* AlFeNb6(111) surface (#200): r2SCAN work function 3.62 eV
* TmMn6Al6 (Imm2), (310) surface: r2SCAN work function 4.29 eV
* Ge2Te3(01-12) surface (#164): r²SCAN+rVV10 work function 4.84 eV
* TaHf3N2(011) surface (#63): r2SCAN work function 4.11 eV
* ScFe3Si2 (Pmmn), (103) surface: r2SCAN work function 3.95 eV
* Pb2AlZr5(101) surface (#140): r2SCAN work function 3.69 eV
* Pt4Au5 (I4/mmm), (301) surface: r²SCAN+rVV10 work function 5.59 eV
* Fe2Co3Ge (P-3m1), (10-12) surface: r2SCAN work function 4.79 eV
* layered perovskite VSr2O4(001) surface: r2SCAN work function 1.98 eV
* CsCuSe2 (Pmmm), (010) surface: r2SCAN work function 1.51 eV
* Ni3Pd4 (R-3m), (0001) surface: r2SCAN work function 4.64 eV
* PtMn3(10-10) surface (#194): r2SCAN work function 4.26 eV
* In4C3(0001) surface (#166): r2SCAN work function 3.15 eV
* β-gallium(110) surface: r2SCAN work function 4.11 eV; vs experimental value: Ga (Cmce): work function = 4.32 eV (polycrystal, photoelectric effect)
* ZnNi3Sc3(021) surface (#63), no spin: r2SCAN work function 3.19 eV
* Pd7Mn3(110) surface (#12): r2SCAN work function 4.62 eV